At the DFT-PBEsol level, the (110) facet of PbZrF6 (lead hexafluorozirconate) [Cmme, no. 67] (15.6 Å thick) shows an electron affinity of 3.24 eV. According to DFT (r2SCAN), the (001) facet of NaP (sodium monophosphide) [P2_12_12_1, no. 19] (15.1 Å thick) has an electron affinity of 1.19 eV. According to DFT (r2SCAN), the (010) facet of KRbSe5 [Cm, no. 8] (21.0 Å thick) has an electron affinity of 3.50 eV. According to hybrid DFT (HSE06), a two-dimensional crystal of Ge2Bi2S5 [P-3m1, no. 164] (1 layer thick) has an electron affinity of 5.03 eV.